crystal	space group	case	method	remark	result	observed
CuPt-type Ga$_2$AsSb	-	Ge$_{As}$, 1 of 7 replaced	DFT-LDA	-	mean density of states in a window of roughly ±0.4 eV centred on E$_F$ 0.131 states/eV per atom	-
Pb$_3$Sn$_3$S$_3$TeSe$_2$	Cm, #8	-	r²SCAN+rVV10	doubtful	CBM effective mass 0.34 m0	-
CdTiCl$_6$	C2, #5	two-dimensional (2D) nanosheet, layer number N = 1	HSEsol	-	calculated E$_g$ 3.33 eV	-
Co	Fm-3m, #225	(1 1 1) surface, thickness t = 10.2 Å	GGA-PBEsol	-	magnetic moment per atom 1.67 μ_B/atom	-
Sc$_2$AlN$_3$	I4/mmm, #139	-	GGA-PBE	-	lattice parameter a 3.129 Å; lattice parameter c 13.07 Å	-
β-Si$_3$N$_4$	-	V$_{N}^{0}$ (site 2 of 2), 28-atom supercell	GGA-PBE	doubtful	total magnetic moment per cell 0.492 μ_B; largest atomic spin magnetic moment 0.031 μ_B	-
TaMoS$_2$Se$_2$	P3m1, #156	-	PBE+D3(BJ)	-	mean density of states in a window of roughly ±0.4 eV centred on E$_F$ 0.354 states/eV per atom	-
D022 TaAl$_3$	I4/mmm, #139	(1 0 0) surface, thickness t = 7.7 Å	GGA-PBE	-	WF 4.35 eV	TaAl3 (phase not stated): work function = 3 eV (1500 K, approximate)